{"formula": "Hf6RuAl2", "sg": "P-62m", "case": "neutral Hf vacancy (13-fold site), 27-atom supercell, elemental reference states", "xc": "PET-OMAD-S (machine-learned potential)", "formation energy E_f [eV]": 2.77}